r²SCAN+rVV10 predicts that RbLuHf2O6 [P21/m, monoclinic] has an average volume per atom of 13.1 Å3/atom.

r²SCANh predicts that Li3TaS4 [I-42m, tetragonal] has an average volume per atom of 20.7 Å3/atom.